Simulation summary

Crystal  Case  Theory  Remark  Result
cleavage of CH2C(CH2)N* into CH2C(CH)N* and H* on Al/Cu-terminated η2-CuAl(001) (setting with b shortest and a longest)  -  RPBE//rev-vdW-DF2  not checked against measurements; the surface itself rearranges  reaction energy relative to isolated adsorbed species, without coadsorbate interactions 1.22 eV
reaction MoH2Cp2* → MoH2(cyclo[CCHCHCHCH])(Cp)* + H* on Mo(111)  -  r2SCAN+rVV10//rev-vdW-DF2  this method puts whole depositions too far uphill; an adsorbate's ring lies on the surface, and has nearly left its metal  reaction energy relative to isolated adsorbed species, without coadsorbate interactions -0.39 eV
reaction Mo((CH3)3CN)2* → Mo(CH3C(CH2)(CH3)N)((CH3)3CN)* + H* on Si-terminated Mo5Si3(110)  -  optB88-vdW//rev-vdW-DF2  this method puts whole depositions too far uphill  reaction energy relative to isolated adsorbed species, without coadsorbate interactions -0.54 eV
fluorinated (-111) facet of m-HfO2 carrying 18.3 F per square nanometre  ligand transfer F* + CH3COOH → CH3COO* + HF, which hands CH3COO to a top Hf atom (originally bonded to 5 F and 3 O), 1.31 nm² cell  ωB97M-V//r2SCAN+rVV10  not checked against measurements; other bonds change too; the ligand ends on another atom; the starting site has a lower form; the surface is metastable, as it has a lower form  E_rxn, isolated reactants to isolated products -0.70 eV
surface dissociation of adsorbed N2 to 2 adsorbed N atoms on the aluminum-terminated (10-11) facet of Ni2Al3  -  rev-vdW-DF2  not checked against measurements  reaction energy relative to isolated adsorbed species, without coadsorbate interactions -2.98 eV
CH3OH* → CH2OH* + H* on Ir(211) already carrying 1.8 × 10¹⁴ CH2CHCH2/cm²  1.09 nm² cell  r2SCAN+rVV10//rev-vdW-DF2  not checked against measurements  reaction energy relative to isolated adsorbed species, without coadsorbate interactions -0.91 eV
the reaction CO2* → CO* + O* on Rh(211) precovered with 9.4 CO per nm²  1.07 nm² cell  optB88-vdW//rev-vdW-DF2  not checked against measurements  reaction energy relative to isolated adsorbed species, without coadsorbate interactions 0.50 eV
the reaction AlClF2* → AlF2* + Cl* on Al/Ru-terminated RuAl(110)  -  RPBE//rev-vdW-DF2  this method puts whole depositions too far uphill  reaction energy relative to isolated adsorbed species, without coadsorbate interactions 0.08 eV
(100)-oriented LiF surface  ligand transfer F* + Ga(CH3)3 → CH3* + GaF(CH3)2, which hands CH3 to a top Li atom (originally bonded to 5 F), 1.18 nm² cell  rev-vdW-DF2//r2SCAN+rVV10  not checked against measurements; the ligand ends on another atom  E_rxn, isolated reactants to isolated products 2.22 eV
reaction Hf(HN(CH3)2)CpN* → HfCpN* + HN(CH3)2* on Hf/N-terminated HfN(100)  -  rev-vdW-DF2  this method puts whole depositions too far uphill  reaction energy relative to isolated adsorbed species, without coadsorbate interactions -0.31 eV
otherwise H-covered Ge(001)-2×1  reaction SnH3* + H* → SnH2* + H2(g) (elimination from an adsorbed fragment; the group's H leaves with the other site's H) at the two atoms of one dimer (Ge-SnH3 and Ge-H), 2.56 nm² cell  HSE06-D3(BJ)//r2SCAN+rVV10  not checked against measurements  E_rxn to the isolated products, best site sampled 0.90 eV
cleavage of fluorine from surface-bound AlClF, with AlCl and F both staying adsorbed, on NiAl(100) terminated by aluminum  -  optB88-vdW//rev-vdW-DF2  this method puts whole depositions too far uphill  reaction energy relative to isolated adsorbed species, without coadsorbate interactions -0.44 eV